Simulation summary

The initial uptake of bis(ethylcyclopentadienyl)ruthenium with no inhibitor on clean Ru(0001) vs. amorphous InGaZnO4 with 6.9 OH/nm² (under 10 Pa of precursor) was studied in transition-state theory on rev-vdW-DF2//r²SCAN+rVV10 (no better than guessing on published processes) (remark: this method missed its lab check on sticking probabilities; first steps on ideal surfaces, not a film's selectivity; one patch of a glass that a learned potential made; the slab has a lower form; this approach missed its lab check on selectivity; uptake on Ru(0001) may be too high), where its log10[uptake rate on Ru(0001) / uptake rate on InGaZnO4] at 150 °C equals 20.3, its log10[uptake rate on Ru(0001) / uptake rate on InGaZnO4] at 250 °C equals 16.4 and its log10[uptake rate on Ru(0001) / uptake rate on InGaZnO4] at 350 °C equals 13.7.